Calculated properties

KPF₆ (112̄0) surface in R3̄, rhombohedral, film 11.0 angstroms in thickness by HSE12s => VBM depth below vacuum 11.54 eV
SrCa₂In₄O₉ in R32, rhombohedral by SevenNet-0+D3(BJ) (machine-learned potential) => bulk modulus B0 127 GPa
YHf₂Rh₃ in P4/mmm, tetragonal, neutral vacancy on the Rh sublattice (13-fold site), 24-atom supercell by HSE06 => density of states within about 0.4 eV of the Fermi energy 0.538 states/eV per atom
V8Ga4B3C in R3m by MS-B86bl (remark: doubtful: it includes the strain energy of another functional's geometry) => alloy formation enthalpy from the R3m parent compounds V₂GaC and V₂GaB -8.277 meV/atom
Ga₃BN₃P (112̄0) surface in P3m1, trigonal, film 4.8 angstroms in thickness by PBEsol => VBM depth below vacuum 5.44 eV
B2 OsAl (110) surface, film 12.7 angstroms in thickness by SevenNet-l3i5 (machine-learned potential) => surface energy σ 2.25 J/m²
YGaAl₆N₈ in P4̄2m, tetragonal, Ca replacing Y, 1 in every 4 substituted by HSE06 => computed maximum gap around the Fermi energy 3.367 eV, computed ε(lowest unoccupied) − ε(highest occupied) 0.000 eV, M_tot per cell 1 μ_B, maximum site-projected spin moment 0.119 μ_B
PbSn2S3 in P-3m1, (11-20) surface, 4.1 Å film by PBEsol => VBM depth below vacuum 4.82 eV